Within HSE06, tetragonal TiNb3MoNi in I4/mmm, no. 139 (remark: doubtful: the cell and its end members may not have kept one structure) is found to have a mixing energy relative to Ti4MoNi and Nb4MoNi in the P4/mmm structure of -62.13 meV/atom.